First-principles data

## MgMnIn4Se8 in R3m, Bi substituting for Se (next to 3 In and 1 Mg), 1 in 16
BLYP results
remark: not the ground state
electronic density of states near the Fermi level (within about 0.4 eV): 0.245 states/eV per atom
degree of spin polarisation around EF: 46.48 %
net μ_spin per cell: 9.185 μ_B
max. atomic spin moment ms: 4.172 μ_B

## Cu2C3S3 in P-1, Pb substituting for S (site 1 of 3), 1 in 12
hybrid DFT (HSE06) results
electronic density of states near the Fermi level (within about 0.4 eV): 0.118 states/eV per atom

## Al₂Ni₃Pt₄ in C2/m
r2SCAN+rVV10 results
electronic density of states near the Fermi level (within about 0.4 eV): 0.967 states/eV per atom

## NiCu2Al4 in I4/mmm, neutral Al-on-Ni antisite, 28-atom cell
DFT (r2SCAN) results
electronic density of states near the Fermi level (within about 0.4 eV): 0.242 states/eV per atom

## Al₇Ag in R-3m
DFT (PBEsol) results
electronic density of states near the Fermi level (within about 0.4 eV): 0.359 states/eV per atom

## Ti₅Se₄ in I4/m
optB88-vdW results
electronic density of states near the Fermi level (within about 0.4 eV): 0.804 states/eV per atom

## PtLaAs in P6₃/mmc
DFT (r2SCAN) results
electronic density of states near the Fermi level (within about 0.4 eV): 0.307 states/eV per atom

## LaBaSi₂ in Cmcm
TPSS results
electronic density of states near the Fermi level (within about 0.4 eV): 0.671 states/eV per atom

## Au₆BaSi₈ in R-3
optB88-vdW results
electronic density of states near the Fermi level (within about 0.4 eV): 0.361 states/eV per atom

## AlZn₃Pd₄Sr₂ in P-4m2, Tl replacing Al, 1 of 4 replaced
optB88-vdW results
electronic density of states near the Fermi level (within about 0.4 eV): 0.419 states/eV per atom

## LaBa₅O₆ in C2/m
hybrid DFT (HSE06) results
electronic density of states near the Fermi level (within about 0.4 eV): 0.175 states/eV per atom

## Pd₄ScLa₂Si₃ in C222, As replacing Si (5-fold site), 1 of 9 replaced
SCAN+rVV10 results
electronic density of states near the Fermi level (within about 0.4 eV): 0.586 states/eV per atom

## GaV₂C MAX phase, Li replacing vanadium, 1 of 16 replaced
BEEF-vdW results
electronic density of states near the Fermi level (within about 0.4 eV): 0.584 states/eV per atom

## alpha-Cr₂Ti, Sb replacing Ti, 1 of 8 replaced
hybrid DFT (HSE06) results
electronic density of states near the Fermi level (within about 0.4 eV): 0.386 states/eV per atom

## Pt₁₃Rh₃ in Amm2, neutral Rh vacancy (next to 11 Pt and 1 Rh), supercell of 32 atoms
DFT (r2SCAN) results
electronic density of states near the Fermi level (within about 0.4 eV): 1.487 states/eV per atom

## AgAl in P3m1, Zn substituting for Al (site 1 of 3), 16.7% Zn
mBEEF results
electronic density of states near the Fermi level (within about 0.4 eV): 0.306 states/eV per atom

## Pd₂Co₂Ti₃As₄ in Pm
BEEF-vdW results
electronic density of states near the Fermi level (within about 0.4 eV): 0.690 states/eV per atom

## niobium(II) oxide in Pm-3m
PBEsol+SOC results
electronic density of states near the Fermi level (within about 0.4 eV): 0.405 states/eV per atom

## Pd₄CaSr₂Sb₃ in C222
vdW-DF2 results
electronic density of states near the Fermi level (within about 0.4 eV): 0.461 states/eV per atom

## Hf3TiZr8N4 in C2/m
optB88-vdW results
electronic density of states near the Fermi level (within about 0.4 eV): 0.662 states/eV per atom

## Al₄Cu₃Pt₂ in P2/m, neutral Cu vacancy (next to 5 Al, 2 Cu and 3 Pt), supercell of 36 atoms
DFT (r2SCAN) results
electronic density of states near the Fermi level (within about 0.4 eV): 0.345 states/eV per atom

## ordered ZrS₀.₅Se₁.₂₅Te₀.₂₅ in P3m1
N12 results
electronic density of states near the Fermi level (within about 0.4 eV): 0.253 states/eV per atom

## Sc₂AsSe in P6₃/mmc
DFT-LDA results
electronic density of states near the Fermi level (within about 0.4 eV): 0.437 states/eV per atom

## V₉Mn₃Si₄ in Pm-3m
DFT (PBEsol) results
electronic density of states near the Fermi level (within about 0.4 eV): 1.280 states/eV per atom
degree of spin polarisation around EF: -8.62 %
max. atomic spin moment ms: 0.337 μ_B

## Zr₂CuSb₃ in P-4m2, neutral Sb vacancy (8-fold site), supercell of 24 atoms
DFT-LDA results
electronic density of states near the Fermi level (within about 0.4 eV): 0.631 states/eV per atom

## InMnV₆ in Pm-3
HSE12s results
electronic density of states near the Fermi level (within about 0.4 eV): 0.809 states/eV per atom

## Ru₃Ta in P6₃/mmc, neutral Ru vacancy, supercell of 24 atoms
DFT (r2SCAN) results
electronic density of states near the Fermi level (within about 0.4 eV): 1.050 states/eV per atom

## AgIrRu₆ in P4/mmm, neutral O interstitial, supercell of 32 atoms
TM results
electronic density of states near the Fermi level (within about 0.4 eV): 1.102 states/eV per atom

## GaAgAu₂Sc₄ in R-3m, neutral Ag vacancy, supercell of 32 atoms
DFT (r2SCAN) results
electronic density of states near the Fermi level (within about 0.4 eV): 0.780 states/eV per atom

## TiAuAl in I4mm
hybrid DFT (HSE06) results
electronic density of states near the Fermi level (within about 0.4 eV): 0.391 states/eV per atom

## Si₆GeSn₅ in Cm, Mg replacing Sn (site 3 of 5), 1 of 15 replaced
DFT (PBEsol) results
electronic density of states near the Fermi level (within about 0.4 eV): 0.166 states/eV per atom

## In₃La₉C₂ in P-3m1, neutral In self-interstitial, supercell of 28 atoms
DFT (PBEsol) results
electronic density of states near the Fermi level (within about 0.4 eV): 0.823 states/eV per atom